Ca2Rh (space group I4/mmm)
functional: r2SCAN+rVV10
Re ε_r at 633 nm wavelength: -5.2
imaginary relative permittivity (2nk) at 633 nm: 7.3

V₄FeRu₅ (space group P4/mmm)
functional: r2SCAN meta-GGA
Re ε_r at 633 nm wavelength: 12
imaginary relative permittivity (2nk) at 633 nm: 36